First-principles data

| formula | space group | system | method | remark | result |
|---|---|---|---|---|---|
| unsaturated bond on a Ga atom bonded to three N atoms, close to the interface of Si3N4 on the polar faces of GaN | - | 0.6 Å into the GaN from interface 1, the Ga face, (0001), of GaN against Si3N4, total charge 0, reaction: Ga• + H2O → Ga-OH + H | HISS | one path at one site in one model; the bonds that change differ from those named; the released atom ends up bonded, not free; not checked against measurements | energy of the transition state relative to the neutral dangling bond alone and H2O in the gas 0.85 eV |
| zinc-blende InP | F-43m | Cr on In's site | HSE | this method missed its lab check on levels | zero phonon line (hole capture at charge -1) 0.79 eV; relaxation energy (hole capture at charge -1) 0.17 eV; mean phonon energy (hole capture at charge -1) 25 meV; lower bound on the Huang Rhys factor (hole capture at charge -1) 6.5; classical barrier to nonradiative capture (hole capture at charge -1) 0.59 eV; emission peak if radiative (hole capture at charge -1) 0.63 eV |
| carborundum (SiC) | P63mc, no. 186 | Ga_Si substitutional defect at a (0001) double Shockley SF (DSSF) with (6,2) stacking, 4H, Zhdanov sequence towards the Si face, q = -1 | r2SCAN (VASP) | - | Bader charge of Ga (on the site nearest the fault plane) 1.3 e; shortest Ga-C distance (on the site nearest the fault plane) 1.993 Å; displacement of Ga off its site (on the site nearest the fault plane) 0.00 Å; Bader charge of Ga (far from the fault) 1.3 e; shortest Ga-C distance (far from the fault) 1.995 Å; displacement of Ga off its site (far from the fault) 0.00 Å |
| wurtzite gallium mononitride | - | vanadium on the gallium site | HSE | - | distance from the V atom to its nearest neighbour, N (charge +2) 1.81 Å; displacement of the V atom from the lattice site (charge +2) 0.02 Å; distance from the V atom to its nearest neighbour, N (charge +1) 1.88 Å; displacement of the V atom from the lattice site (charge +1) 0.04 Å; distance from the V atom to its nearest neighbour, N (charge 0) 1.96 Å; displacement of the V atom from the lattice site (charge 0) 0.04 Å |